According to r2SCAN on HSE06 geometries, Mg on Al's site next to N on O's site in α-Al2O3 (R-3c) (charge +1, spin 1/2, about C1 symmetry, nucleus: Mg with 5 O at 1.85 to 2.22 Å and 1 N at 2.15 Å, part of the defect, 2.15 Å from the atom with the most spin) has a ²⁵Mg quadrupolar coupling constant CQ of -10.5 MHz and a spin density integrated over the atom's Voronoi cell of 0.010 electrons.

According to r2SCAN on HSE06 geometries, Os_Mg in B1 magnesium monoxide (charge +2, spin 1, about D4h symmetry, nucleus: Mg with 6 O at 2.04 to 2.17 Å, 3.04 Å from the atom with the most spin, mean of 8 alike) has a ²⁵Mg quadrupolar coupling constant CQ of -2.56 MHz and a spin density integrated over the atom's Voronoi cell of 0.003 electrons.

According to DD-PBE0 on HSE06 geometries, a Mg_Hf-v_O pair in HfO2 (hafnium(IV) oxide) (Pca21) (charge +1, spin 1/2, on the O site with 3 Hf at a mean 2.10 Å, about C1 symmetry, nucleus: Mg with 6 O at 2.05 to 2.27 Å, part of the defect, 2.24 Å from the atom with the most spin) (remark: this charge is never the stable one; the electron may be partly the host's own) has a ²⁵Mg quadrupolar coupling constant CQ of -9.24 MHz and a spin density integrated over the atom's Voronoi cell of -0.003 electrons.

At the PBEsol on HSE06 geometries level, a Mg_Si-Si_C pair in 4H-carborundum (4H polytype, charge +1, spin 1/2, on the hexagonal site of Si and the quasi-cubic site of C, about Cs symmetry, nucleus: Mg with 6 C at 1.97 to 2.59 Å and 5 Si at 2.32 to 2.54 Å, part of the defect, 2.46 Å from the atom with the most spin) (remark: this charge is never the stable one) shows a ²⁵Mg quadrupolar coupling constant CQ of -9.91 MHz and a spin density integrated over the atom's Voronoi cell of 0.005 electrons.